Simulation summary

crystal & space group & system & theory & remark & result \\
\hline
Zr$_{3}$AuC & Cmcm & neutral Zr vacancy (15-fold site), 30-atom cell & PBEsol & - & density of electronic states g(E) within roughly 0.4 eV on either side of the Fermi level 0.742 states/eV per atom \\
ScAl$_{2}$Si & P4/mmm & Ni substitutional on Al, 1 in 16 & HSE06 & - & density of electronic states g(E) within roughly 0.4 eV on either side of the Fermi level 0.333 states/eV per atom \\
Mo2VSnS8 & P3m1 & Sb substituting for Mo (site 1 of 2), 1 in 6 & r²SCAN & - & density of electronic states g(E) within roughly 0.4 eV on either side of the Fermi level 0.212 states/eV per atom; spin polarization near the Fermi level 10.34 %; total magnetization of the cell 3.073 Bohr magnetons; maximum site-projected spin moment 1.118 Bohr magnetons \\
La$_{9}$AlSn$_{2}$ & P4/mmm & Sb substitutional on Sn, 1 in 4 & HSE06 & - & density of electronic states g(E) within roughly 0.4 eV on either side of the Fermi level 0.998 states/eV per atom \\
Fe$_{9}$PtPdNi & Amm2 & neutral interstitial N atom, 24-atom cell & PBEsol & - & density of electronic states g(E) within roughly 0.4 eV on either side of the Fermi level 1.202 states/eV per atom; spin polarization near the Fermi level -19.12 %; total magnetization of the cell 45.27 Bohr magnetons; maximum site-projected spin moment 2.608 Bohr magnetons \\
Rh4NiZnIn2 & P4/mmm, no. 123 & substitutional mercury impurity at the zinc site, 1 in 4 & r²SCAN & - & density of electronic states g(E) within roughly 0.4 eV on either side of the Fermi level 0.487 states/eV per atom; spin polarization near the Fermi level -37.29 %; total magnetization of the cell 8.366 Bohr magnetons; maximum site-projected spin moment 1.150 Bohr magnetons \\
TiCoGe & P31m & Bi substitutional on Co, 1 in 9 & SOGGA & - & density of electronic states g(E) within roughly 0.4 eV on either side of the Fermi level 0.776 states/eV per atom; spin polarization near the Fermi level -0.64 %; total magnetization of the cell 1.927 Bohr magnetons; maximum site-projected spin moment 0.432 Bohr magnetons \\
InBi$_{4}$Te$_{7}$ & P$\bar{3}$m1 & neutral Bi vacancy (site 1 of 2), 36-atom cell & LDA & doubtful: the average over energy may be far from the value at the Fermi level itself, and can even change the other way & density of electronic states g(E) within roughly 0.4 eV on either side of the Fermi level 0.229 states/eV per atom \\
PtNi$_{3}$Si$_{5}$ & P3m1 & - & PBEsol & - & density of electronic states g(E) within roughly 0.4 eV on either side of the Fermi level 0.296 states/eV per atom \\
PtSTe & Pm & - & r2SCAN+D3(BJ) & - & density of electronic states g(E) within roughly 0.4 eV on either side of the Fermi level 0.301 states/eV per atom \\
Pt$_{2}$Cu$_{3}$ & Pm & neutral Pt vacancy (site 1 of 4), 30-atom cell & r2SCAN+rVV10 & - & density of electronic states g(E) within roughly 0.4 eV on either side of the Fermi level 0.508 states/eV per atom \\
Mg2NiAl3 & P63/mmc & neutral Ni vacancy, 36-atom cell & BEEF-vdW & - & density of electronic states g(E) within roughly 0.4 eV on either side of the Fermi level 0.346 states/eV per atom \\
SrCuGe & P4/nmm & - & r2SCAN+SOC & - & density of electronic states g(E) within roughly 0.4 eV on either side of the Fermi level 0.486 states/eV per atom \\
ZrCd$_{3}$ & Pm$\bar{3}$m & - & r²SCAN & - & density of electronic states g(E) within roughly 0.4 eV on either side of the Fermi level 0.724 states/eV per atom \\
Ti$_{4}$SnC$_{2}$P & P$\bar{6}$m2 & Ta substitutional on Ti (site 2 of 2), 1 in 16 & PBEsol & - & density of electronic states g(E) within roughly 0.4 eV on either side of the Fermi level 0.370 states/eV per atom \\
MnFe$_{9}$CoPt & P4mm & Cu substitutional on Fe (site 2 of 6), 1 in 18 & r2SCAN+rVV10 & - & density of electronic states g(E) within roughly 0.4 eV on either side of the Fermi level 0.593 states/eV per atom; spin polarization near the Fermi level -53.04 %; total magnetization of the cell 58.73 Bohr magnetons; maximum site-projected spin moment 3.349 Bohr magnetons \\
CuInSn$_{2}$ & P4/mmm & Ga substitutional on In, 12.5% Ga & HSE06 & doubtful: the k-mesh, or the interpolation on it, may be too coarse & density of electronic states g(E) within roughly 0.4 eV on either side of the Fermi level 0.323 states/eV per atom \\
CrAl$_{3}$ & I4/mmm & W substitutional on Cr, 1 in 8 & PBEsol & - & density of electronic states g(E) within roughly 0.4 eV on either side of the Fermi level 0.400 states/eV per atom; spin polarization near the Fermi level -0.81 %; total magnetization of the cell 0.987 Bohr magnetons; maximum site-projected spin moment 1.909 Bohr magnetons \\
Au$_{6}$Cu & P4/mmm & - & PBEsol & - & density of electronic states g(E) within roughly 0.4 eV on either side of the Fermi level 0.273 states/eV per atom \\
Sc$_{4}$HfN$_{5}$ & Immm & - & PBEsol & - & density of electronic states g(E) within roughly 0.4 eV on either side of the Fermi level 0.138 states/eV per atom \\
Co$_{3}$Cu & P$\bar{6}$m2 & Pd substitutional on Cu, 25% Pd & HISS & doubtful: the cell isn't fully relaxed & density of electronic states g(E) within roughly 0.4 eV on either side of the Fermi level 0.332 states/eV per atom; spin polarization near the Fermi level -31.46 %; total magnetization of the cell 23.52 Bohr magnetons; maximum site-projected spin moment 2.189 Bohr magnetons \\
Sr$_{2}$CuFeO$_{3}$S & P4/nmm & Y substitutional on Sr (9-fold site), 25% Y & r2SCAN+rVV10 & - & density of electronic states g(E) within roughly 0.4 eV on either side of the Fermi level 0.177 states/eV per atom; spin polarization near the Fermi level -69.60 %; total magnetization of the cell 8.628 Bohr magnetons; maximum site-projected spin moment 3.592 Bohr magnetons \\
Zr$_{2}$Zn$_{3}$Ga$_{3}$ & Pmmm & Si substitutional on Ga (next to 2 Ga, 6 Zn and 4 Zr), 1 in 12 & HSE06 & - & density of electronic states g(E) within roughly 0.4 eV on either side of the Fermi level 0.222 states/eV per atom \\
V$_{4}$CrMn & P4/mmm & neutral Cr-on-vanadium antisite (next to 4 Cr, 1 Mn and 9 V), 24-atom cell & r²SCAN & - & density of electronic states g(E) within roughly 0.4 eV on either side of the Fermi level 0.808 states/eV per atom \\